{"formula": "Pt₄Zn₃Al", "sg": "I4/mmm, no. 139", "xc": "r2SCAN", "density [g/cc]": 14.68, "E_hull (compound itself excluded from the hull) [meV/atom]": 11, "cohesive energy (E_coh) [eV atom⁻¹]": 4.57, "DOS at the Fermi level [per eV per atom]": 0.18}
{"formula": "Co₂Ga₂GeO₈", "sg": "C2/m, no. 12", "case": "no spin", "xc": "r2SCAN+U", "density [g/cc]": 5.95}
{"formula": "InSbSe", "sg": "P3m1, no. 156", "xc": "r2SCAN+rVV10", "density [g/cc]": 5.55, "E_hull (compound itself excluded from the hull) [meV/atom]": 27, "cohesive energy (E_coh) [eV atom⁻¹]": 3.12}
{"formula": "LiLaZn₁₂", "sg": "Fm3̄c, no. 226", "xc": "r2SCAN", "density [g/cc]": 7.19, "E_hull (compound itself excluded from the hull) [meV/atom]": -29, "cohesive energy (E_coh) [eV atom⁻¹]": 1.94, "DOS at the Fermi level [per eV per atom]": 0.13}
{"formula": "Ga₄Te₃Se₃", "sg": "P1, no. 1", "xc": "r2SCAN+rVV10", "density [g/cc]": 5.30, "cohesive energy (E_coh) [eV atom⁻¹]": 3.30}
{"formula": "In₃As₂P", "sg": "Cmc2₁, no. 36", "xc": "r2SCAN+rVV10", "density [g/cc]": 5.35, "E_hull (compound itself excluded from the hull) [meV/atom]": 8, "cohesive energy (E_coh) [eV atom⁻¹]": 3.28}
{"formula": "Mg2BeSi3P6", "sg": "I-42d", "xc": "r2SCAN", "density [g/cc]": 2.32, "E_hull (compound itself excluded from the hull) [meV/atom]": 55, "cohesive energy (E_coh) [eV atom⁻¹]": 3.91}
{"formula": "BaW₂ReN₆", "sg": "Amm2, no. 38", "xc": "r2SCAN", "density [g/cc]": 8.79, "E_hull (compound itself excluded from the hull) [meV/atom]": 197, "cohesive energy (E_coh) [eV atom⁻¹]": 5.84, "DOS at the Fermi level [per eV per atom]": 0.66}
{"formula": "GaSiSe3", "sg": "R-3", "xc": "rev-vdW-DF2", "density [g/cc]": 4.80, "E_hull (compound itself excluded from the hull) [meV/atom]": 36}
{"formula": "Hf₄CN₃", "sg": "P3̄m1, no. 164", "xc": "r2SCAN", "density [g/cc]": 13.22, "E_hull (compound itself excluded from the hull) [meV/atom]": 155, "cohesive energy (E_coh) [eV atom⁻¹]": 7.52, "DOS at the Fermi level [per eV per atom]": 0.19}
{"formula": "Be₂AlCN", "sg": "R3m, no. 160", "xc": "r2SCAN", "density [g/cc]": 2.85, "E_hull (compound itself excluded from the hull) [meV/atom]": 109, "cohesive energy (E_coh) [eV atom⁻¹]": 5.44}
{"formula": "Dy₂Al₂TeSe₅", "sg": "Amm2, no. 38", "xc": "r2SCAN+D4", "density [g/cc]": 6.68, "E_hull (compound itself excluded from the hull) [meV/atom]": 91}
{"formula": "Zn₂HfSnN₄", "sg": "Pc, no. 7", "xc": "r2SCAN", "density [g/cc]": 7.47, "E_hull (compound itself excluded from the hull) [meV/atom]": 45, "cohesive energy (E_coh) [eV atom⁻¹]": 4.55}
{"formula": "YAlF₆", "sg": "R3̄, no. 148", "xc": "r2SCAN", "density [g/cc]": 3.26, "E_hull (compound itself excluded from the hull) [meV/atom]": 42, "cohesive energy (E_coh) [eV atom⁻¹]": 5.76}
{"formula": "TiWO₄", "sg": "Cmmm, no. 65", "xc": "r2SCAN+rVV10", "density [g/cc]": 7.62, "E_hull (compound itself excluded from the hull) [meV/atom]": 53, "cohesive energy (E_coh) [eV atom⁻¹]": 6.83, "DOS at the Fermi level [per eV per atom]": 0.44}
{"formula": "AcTa₂O₆", "sg": "P4/mmm, no. 123", "xc": "r2SCAN+rVV10", "density [g/cc]": 8.93, "E_hull (compound itself excluded from the hull) [meV/atom]": 54, "cohesive energy (E_coh) [eV atom⁻¹]": 7.50, "DOS at the Fermi level [per eV per atom]": 0.19}